Formula  Space group  System  Theory  Remark  Result  lab value
trigonal Mg₂Pd₃Sb  No. 164  (0001) plane strained biaxially by +2.4%, remaining dimensions unchanged  r2SCAN+SOC  doubtful  E_strain 14.82 meV atom⁻¹  -
tetragonal Y₃Ru₂In  No. 123  -  DFT (r2SCAN)  -  lattice constant a 3.461 Å; lattice parameter c 11.00 Å; density 7.357 g/cm^3; mean NN distance 2.988 Å; average distance from Y to its 13 nearest neighbors 3.200 Å  -
bismuth-IV  -  -  WC  -  calculated bandgap 0.00 eV  Bi (phase not stated): band gap 0.8 eV (monolayer, planar honeycomb bonded to SiC(0001), topologically nontrivial gap)
tetragonal HfZrN₂O  No. 107  -  DFT-PBEsol  -  ΔEf -2.27 eV per atom  -